Computed values

GGA-PBE predicts that KAgN$_{2}$O$_{4}$ in Cm, #8 (remark: doubtful) has a m$_{h}$* (harmonic average over directions) of 4.932 m_0.

WC gives Hf$_{3}$Ni$_{2}$Si$_{3}$ in Cmcm, #63 ((010) biaxial strain, ε = +1.6%) a calculated bandgap of 0.00 eV.

optB86b-vdW gives W3ReS8 in P-6m2 a density of states within about 0.4 eV of the Fermi energy of 0.248 states/eV per atom.

GGA-PBE predicts that MgMnF$_{4}$ in P4/mmm, #123 has a magnetization M of 0.83 μ_B/atom.